First-principles data

CsMn2SbBr2 in Cm, monoclinic; DFT (r2SCAN) (remark: the magnetic order is undecided); magnetic moment: 0.52 μ_B/atom
Mo9Ge in P-1, triclinic; DFT (r2SCAN); mean atomic volume: 15.5 Å^3/atom
LuReN3 in Pnma, orthorhombic; DFT (r2SCAN); mean atomic volume: 11.2 Å^3/atom
Ca3InSbTe3 in Pm-3m; r²SCAN+rVV10; modulus of elasticity in shear: 18 GPa; Young modulus: 47 GPa